| crystal | case | functional | transverse strain in the plane [%] |
|---|---|---|---|
| WMoS₄ | 2D sheet, -0.75% in-plane uniaxial strain perpendicular to the shortest lattice vector | DFT (PBEsol) | 0.166 |
| SnPt3S2Se6 | sheet, +0.8% uniaxial strain along a shortest lattice vector | DFT (PBE) | -0.186 |